First-principles data

crystal; symmetry; system; theory; remark; result
low quartz (SiO2); -; S–Cu complex (S_O–Cu_i), charge 0, spin 1/2, about C1 symmetry, nucleus: O with 2 Si at 1.62 Å, 3.21 Å from the atom with the most spin; r2SCAN on HSE06 geometries; this charge is never the stable one; "quadrupole coupling eQVzz/h of ¹⁷O -4.90 MHz; net spin on the atom (in its Voronoi cell) 0.013 electrons"
alpha-Al2O3; -; Ca on the Al site, charge +2, spin 3/2, about C3 symmetry, nucleus: O with 4 Al at 1.88 to 2.13 Å and 1 O at 2.14 Å, with the most spin, mean of 3 alike; r2SCAN on HSE06 geometries; the ground state is unsure; "quadrupole coupling eQVzz/h of ¹⁷O -7.09 MHz; net spin on the atom (in its Voronoi cell) 0.422 electrons"
HfO2; Pca21; Y on Hf's site next to a vacancy of O, charge 0, spin 1/2, on the O site with 3 Hf at a mean 2.10 Å, about C1 symmetry, nucleus: O with 3 Hf at 2.07 to 2.16 Å and 1 Y at 3.01 Å, 4.76 Å from the atom with the most spin; PBEsol on HSE06 geometries; "the electron may be partly the host's own; the sign means little, as η is near 1"; quadrupole coupling eQVzz/h of ¹⁷O 1.14 MHz
β-Ga2O3; -; Mg–Mg complex (Mg_Ga–Mg_Ga), charge +1, spin 3/2, on the Ga site with 6 O at a mean 2.00 Å and the Ga site with 6 O at a mean 2.00 Å, about C1 symmetry, nucleus: O with 3 Ga at 1.89 to 2.01 Å, 4.05 Å from the atom with the most spin; r2SCAN on HSE06 geometries; -; "quadrupole coupling eQVzz/h of ¹⁷O -0.54 MHz; net spin on the atom (in its Voronoi cell) 0.296 electrons"
monoclinic ZrO2; P2_1/c, #14; N–N complex (N_O–N_O), charge +3, spin 1/2, on the O site with 3 Zr at a mean 2.09 Å and the O site with 3 Zr at a mean 2.09 Å, about C1 symmetry, nucleus: O with 4 Zr at 2.05 to 2.34 Å, 3.64 Å from the atom with the most spin; r2SCAN on HSE06 geometries; -; "quadrupole coupling eQVzz/h of ¹⁷O 0.82 MHz; net spin on the atom (in its Voronoi cell) 0.014 electrons"